DFT results

Compound; Space group; Theory; Result
Gd2AuO3F; P3m1, trigonal; DFT (r2SCAN); "D_calc 8.62 g/cc; energy relative to competing phases 85 meV per atom; cohesive energy (E_coh) 6.04 eV per atom"
LiRhZnSb; F-43m, cubic; DFT (r2SCAN); net spin moment 0.00 μ_B/atom
LaZn4; Cmcm, orthorhombic; DFT (PBE); bulk modulus B 66 GPa
Ta3Ni4Ir3Pt2; P-1, triclinic; DFT (r2SCAN); formation energy -0.56 eV per atom
KBaHgBi; F-43m, cubic; DFT (r2SCAN); formation energy -0.76 eV per atom
Hg3Nb2S2Cl12; R-3m, rhombohedral; DFT (PBE); "D_calc 3.22 g/cc; energy relative to competing phases -11 meV per atom; cohesive energy (E_coh) 3.00 eV per atom"
SrNiRuO6; P312, trigonal; r2SCAN+U; formation energy -1.48 eV per atom
LiTaO2F2; P4/nmm; hybrid DFT (HSE06); calculated direct band gap 4.59 eV
HgPtS2; P21/c; DFT (r2SCAN); "shear modulus 23 GPa; E-modulus 61 GPa"
Ta3MnNi2Si3; Amm2; DFT (r2SCAN); calculated band gap 0.00 eV
Ta2WIr3Ge3; Imm2, orthorhombic; DFT (PBE); net spin moment 0.00 μ_B/atom
Au2InBSe4; I222, orthorhombic; r2SCAN+rVV10; formation energy -0.24 eV per atom
LaRhIn5; P4/mmm, tetragonal; DFT (r2SCAN); formation energy -0.58 eV per atom
FeNF3; R-3m, rhombohedral; r2SCAN+U; "current spin polarization along the optimal direction 0.0 %; largest altermagnetic splitting between spin-up and spin-down bands 0.00 eV; average altermagnetic (AM) splitting of opposite-spin bands 0.000 eV"
Cs2TcI6; Fm-3m, cubic; DFT (r2SCAN); "largest atomic magnetic moment 2.40 Bohr magnetons; volume magnetization μ0M 0.00 T; energy of the lowest non-ferromagnetic order relative to the ferromagnetic state -8 meV per magnetic atom"
SnMo6S8; R-3; DFT (r2SCAN); formation energy -0.76 eV per atom